Calculated properties

| formula | system | method | remark | result |
|---|---|---|---|---|
| a 4-atom W cluster on Mo(110) | lowest form found, unreacted with the surface | PBEsol | the same calculation in r2SCAN+rVV10 missed its lab check | binding energy per atom relative to isolated adatoms (positive = bound) 0.62 eV; energy required to detach a single atom from the cluster onto the bare surface as an isolated adatom 1.24 eV; ΔE per atom relative to bulk metal 1.19 eV; cluster binding energy per atom with respect to atoms in vacuum (> 0 if bound) 7.96 eV; binding energy relative to separate adsorbed clusters of 2 and 2 atoms (positive if bound) 1.33 eV |
| perovskite SrTiO3 with 1 Ba for Sr in 4 formula units | (001) film at +1% biaxial strain, space group Pmm2 | PBEsol | not checked against measurements; for one orientation of the dopants; its symmetry isn't settled | wavenumber of the lowest-lying optic mode at the Brillouin-zone centre (20-atom cell, no LO–TO splitting) 12 cm^-1; highest Γ-point optical phonon frequency (20-atom cell, without LO-TO splitting) 808 cm^-1 |